crystal  symmetry  case  method  remark  result
monoclinic intermetallic MnAu$_{2}$Zn$_{6}$  C2/m  197Au Mössbauer spectrum  r²SCAN  -  quadrupole splitting (Au) -0.80 mm/s; field gradient Vzz (Au) -7.08 ×10²¹ V/m²; field gradient's asymmetry (Au) 0.63
zirconium diselenide monolayer contacted by purple plague (111)  -  -  r²SCAN+rVV10  -  change of vacuum level on adding the sheet 0.704 eV
hexagonal zinc indium oxide Zn$_{4}$In$_{2}$O$_{7}$  P6$_{3}$/mmc  -  r²SCAN with spin–orbit coupling  The undoped crystal's own electrons and holes change the coefficient by 10 μV/K or more up to 10¹⁸ per cm³ at 900 K, and the second set's often at heavier doping and lower temperature too. Those values hang on the gap, and on giving electrons and holes the same relaxation time. r2SCAN usually makes a gap too narrow  undoped conductivity over relaxation time (a, 600 K) 0.00019 ×10¹⁸ per Ω m s; undoped conductivity over relaxation time (a, 900 K) 0.013 ×10¹⁸ per Ω m s
orthorhombic AuPClF$_{3}$  Pnma  197Au Mössbauer spectrum  r²SCAN+rVV10  -  quadrupole splitting (Au) -5.71 mm/s; field gradient Vzz (Au) -53.8 ×10²¹ V/m²; field gradient's asymmetry (Au) 0.10
monoclinic intermetallic Ba$_{2}$Mg$_{3}$Zn$_{2}$  C2/m  -  r²SCAN  -  resistivity times mean free path along worst axis 31.0 ×10⁻¹⁶ Ω m²; spin polarisation of current -6 %
Sr2Cu2ZnO2S2  I4/mmm  neutral Zn vacancy, Zn-rich  r²SCAN  ends as Cu on Zn's site, 4.9 Å from a vacancy of Cu  formation energy 1.03 eV
monolayer SnS2 on Bi(01-12)  -  -  r²SCAN+rVV10  -  spacing 3.209 Å; change of vacuum level on adding the sheet 1.055 eV
orthorhombic intermetallic SrAuGa$_{3}$  Cmcm  -  r²SCAN  -  field gradient Vzz (Au) 12.1 ×10²¹ V/m²; field gradient's asymmetry (Au) 0.15
monoclinic tin niobate (SnNb$_{2}$O$_{6}$)  C2/c  -  r²SCAN with spin–orbit coupling  -  undoped Seebeck coefficient with scattering by density of states (900 K) 989 μV/K
hexagonal intermetallic Y$_{3}$Mg$_{3}$Au$_{2}$Ga  P$\bar{6}$2m  -  r²SCAN  -  field gradient Vzz (Au) 18.5 ×10²¹ V/m²; field gradient's asymmetry (Au) 0.00; quadrupole coupling size (Au) 245 MHz; highest NQR line (Au) 122 MHz
orthorhombic barium dititanate (BaTi$_{2}$O$_{5}$)  Pnma  Ba-site Pm ($\mathrm{Pm_{Ba}}$), in the growth that favours it most  r²SCAN with HSE06 band edges  further charges may be stable  formation energy with Fermi level at valence band top (charge +1) -3.18 eV; formation energy with Fermi level at valence band top (charge 0) 0.85 eV
rhombohedral intermetallic CaRuIr$_{2}$Ga$_{4}$  R$\bar{3}$m  193Ir Mössbauer spectrum  r²SCAN  -  quadrupole splitting (Ir) -0.26 mm/s; field gradient Vzz (Ir) -1.69 ×10²¹ V/m²; field gradient's asymmetry (Ir) 0.00